First-principles data

When LiBe₂BO₄ [Pc] is calculated with r2SCAN, the formation energy is -2.73 eV per atom.